tau-Nb₂Co₂₁B₆, (100) facet, top layer a half-occupied layer of Nb, then B by r²SCAN → tensile surface stress averaged over directions 1.6 N/m